DFT results

Calculations on an O atom (neighbours Zn at 2.02 Å (which has 4 O), In at 2.13 Å (5 O), In at 2.14 Å (6 O), In at 2.27 Å (6 O)) in amorphous InGaZnO4 (defect-free, quenched sample 2, 1 eV broadening, energy scale calibrated to ZnO's measured peak) with LAK with a full core hole on r2SCAN geometries (remark: such values missed their lab check; a learned potential made the glass) yield an energy position of peak 5 of 5 in the O K-edge X-ray absorption near-edge structure of 545.9 eV.